DFT results

Q: What does PET-OMat-S (machine-learned potential) give for a neutral Al vacancy (3-fold site) in NiAg2Al3 (P-6m2) (24-atom cell, from the pure elements)?
A: The defect formation energy is 1.5 eV.

Q: What does r²SCAN give for a neutral missing F atom (V(F)) in KBPO4F (Cc, #9) (48 atoms per supercell, pure elements as reference)?
A: The defect formation energy is 6.6 eV.

Task: estimate the vdW-DF-C09 result for a neutral missing Ge atom (V(Ge)) (site 5 of 5) in Si8Ge5Sn3 (P3m1, #156) (64 atoms per supercell, pure elements as reference) (remark: doubtful: it includes the strain energy of another functional's geometry).
Answer: defect formation energy 1.8 eV

Task: estimate the LDA result for a neutral missing Li atom (V(Li)) in BiLiCs2 (Cmcm, #63) (32 atoms per supercell, pure elements as reference) (remark: doubtful: it includes the strain energy of another functional's geometry).
Answer: defect formation energy 1.5 eV

Task: estimate the PBEsol result for neutral interstitial Se (Se(i)) in Mg2SeTe (R3m, #160) (52 atoms per supercell, pure elements as reference).
Answer: defect formation energy 0.8 eV

Task: estimate the HSE06 result for a neutral missing B atom (V(B)) in Fe2YBSi (I4mm, #107) (25 atoms per supercell, pure elements as reference) (remark: doubtful: it includes the strain energy of another functional's geometry).
Answer: defect formation energy 1.5 eV

Q: What does PET-MAD-S 1.6 (machine-learned potential) give for neutral interstitial Na (Na(i)) in Na2CsP (Pmmn, #59) (32 atoms per supercell, pure elements as reference)?
A: The defect formation energy is 0.6 eV.

Q: What does r²SCAN give for a neutral missing Se atom (V(Se)) (site 1 of 2) in Cu5AsSe6 (C2/m, #12) (36 atoms per supercell, pure elements as reference)?
A: The defect formation energy is 0.7 eV.

Task: estimate the HSE06 result for a neutral missing S atom (V(S)) (next to 1 Pb and 5 Sn) in Sn4PbS5 (I4, #79) (30 atoms per supercell, pure elements as reference) (remark: doubtful: it includes the strain energy of another functional's geometry).
Answer: defect formation energy 1.6 eV

Task: estimate the PET-OMat-S (machine-learned potential) result for a neutral Ni-on-Au antisite (12-fold site) in Ni3Au4 (I4/mmm) (35-atom cell, Ni-rich).
Answer: defect formation energy 0.6 eV

Q: What does r²SCAN give for a neutral P-on-As antisite in InAl3P3As (Pmm2) (64-atom cell, from the pure elements)?
A: The defect formation energy is -0.2 eV.

Task: estimate the r²SCAN result for neutral H at an interstitial site (H(i)) in FeLaCa2O6 (R-3, #148) (40 atoms per supercell, pure elements as reference) (remark: not the ground state).
Answer: defect formation energy -0.8 eV

Task: estimate the BEEF-vdW result for neutral Ni on the Au site (Ni(Au)) in AuNi4Sc (F-43m, #216) (24 atoms per supercell, pure elements as reference) (remark: doubtful: it includes the strain energy of another functional's geometry).
Answer: defect formation energy 0.6 eV

Q: What does LAK give for neutral Sr on the Mg site (Sr(Mg)) (next to 8 Mg and 2 Pt) in PtMg11Sr (P-1, #2) (26 atoms per supercell, pure elements as reference) (remark: doubtful: it includes the strain energy of another functional's geometry)?
A: The defect formation energy is 1.6 eV.

Q: What does r²SCAN give for neutral Hf on the Fe site (Hf(Fe)) in In5FeHf (Pmmm, #47) (28 atoms per supercell, pure elements as reference)?
A: The defect formation energy is 0.5 eV.

Task: estimate the OFR2 result for neutral Ar at an interstitial site (Ar(i)) in TaSe4 (C2/c, #15) (supercell of 30 atoms, under selenium-rich conditions) (remark: doubtful: it includes the strain energy of another functional's geometry).
Answer: defect formation energy 1.6 eV

Task: estimate the LDA result for a neutral missing Ir atom (V(Ir)) (next to 12 Ir) in Ir3Ru (P4/mmm, #123) (supercell of 32 atoms, under iridium-rich conditions) (remark: doubtful: it includes the strain energy of another functional's geometry).
Answer: defect formation energy 3.0 eV

Q: What does PBEsol give for a neutral Mn-on-Co antisite (next to 2 Co, 4 Mn and 6 Ni) in Mn3Co4Ni5 (Amm2) (24-atom cell, from the pure elements) (remark: doubtful)?
A: The defect formation energy is -0.4 eV.

Q: What does r2SCAN+rVV10 give for a neutral missing Ir atom (V(Ir)) (next to 6 La and 1 Ni) in NiPtIr2La6 (R3, #146) (30 atoms per supercell, pure elements as reference)?
A: The defect formation energy is 1.8 eV.

Task: estimate the HSE06 result for neutral interstitial Cl (Cl(i)) in MgH6Cu3O6Cl2 (P-3m1, #164) (36 atoms per supercell, pure elements as reference) (remark: doubtful: it includes the strain energy of another functional's geometry).
Answer: defect formation energy 2.2 eV

Task: estimate the SevenNet-0 (machine-learned potential) result for a neutral missing Ru atom (V(Ru)) in Ru3Sc3Ge2Si (P-62m, #189) (27 atoms per supercell, pure elements as reference).
Answer: defect formation energy 1.5 eV

Q: What does PBEsol give for a neutral missing Sr atom (V(Sr)) in Ga4CuIr3Sr2 (P-4m2, #115) (30 atoms per supercell, pure elements as reference)?
A: The defect formation energy is 3.6 eV.

Task: estimate the r²SCAN result for a neutral missing Ru atom (V(Ru)) (site 1 of 11) in RhRu15 (Amm2, #38) (supercell of 48 atoms, under ruthenium-rich conditions).
Answer: defect formation energy 2.6 eV

Task: estimate the PET-OMat-S (machine-learned potential) result for a neutral missing P atom (V(P)) (site 1 of 6) in AlIn6P6Sb (R3m, #160) (42 atoms per supercell, pure elements as reference).
Answer: defect formation energy 2.1 eV

Q: What does HSE06 give for neutral interstitial Hf (Hf(i)) in MoHf5Si4 (P4/m, #83) (30 atoms per supercell, pure elements as reference) (remark: doubtful: it includes the strain energy of another functional's geometry)?
A: The defect formation energy is 4.8 eV.

Q: What does MS-B86bl give for neutral interstitial Te (Te(i)) in Pd2SbTe3 (P-3, #147) (36 atoms per supercell, pure elements as reference) (remark: doubtful: it includes the strain energy of another functional's geometry)?
A: The defect formation energy is 1.4 eV.

Task: estimate the HSE06 result for a neutral missing Sr atom (V(Sr)) in Ni2SrSi2 (I4/mmm, #139) (25 atoms per supercell, pure elements as reference) (remark: doubtful: it includes the strain energy of another functional's geometry).
Answer: defect formation energy 3.5 eV

Task: estimate the HSE06 result for neutral H at an interstitial site (H(i)) in VCsF3 (Pm-3m, #221) (30 atoms per supercell, pure elements as reference) (remark: doubtful: it includes the strain energy of another functional's geometry).
Answer: defect formation energy 2.4 eV

Q: What does r²SCAN give for neutral Mg on the Al site (Mg(Al)) in Al3RhMg3Si2 (P31m, #157) (54 atoms per supercell, pure elements as reference)?
A: The defect formation energy is 0.6 eV.

Task: estimate the SOGGA result for a neutral In vacancy (5-fold site) in Sr3In8Sn3 (C2/m) (28-atom cell, from the pure elements) (remark: doubtful: it includes the strain energy of another functional's geometry).
Answer: defect formation energy 0.4 eV

Q: What does HSE06 give for neutral H at an interstitial site (H(i)) in InBaLiCl6 (P312, #149) (27 atoms per supercell, pure elements as reference)?
A: The defect formation energy is 1.8 eV.

Task: estimate the LDA result for a neutral missing Se atom (V(Se)) (site 2 of 8) in GaIn3Se4 (P1, #1) (32 atoms per supercell, pure elements as reference) (remark: doubtful: it includes the strain energy of another functional's geometry).
Answer: defect formation energy 2.3 eV